Simulation summary

| Crystal | Space group | System | Functional | Remark | Result |
|---|---|---|---|---|---|
| Sr₂HfPbO₆ | P4/mmm | - | SevenNet-0 (machine-learned potential) | - | mean atomic volume 15 Å³/atom |
| HfZrWMo3 | R3m | +3% biaxial strain in the (0001) plane | PET-OMat-S (machine-learned potential) | - | mean atomic volume 19 Å³/atom |
| ordered Cd₀.₅Hg₀.₅S | P-4m2 | +4.5% shear strain between [110] and [001] | CHGNet 0.3.0+D3(BJ) (machine-learned potential) | without LO-TO splitting | highest optical phonon frequency at Γ 287 cm^-1 |
| Ta₂VSi₆ | C222 | -1.5% biaxial strain in the (001) plane | PBE | - | mean atomic volume 14 Å³/atom |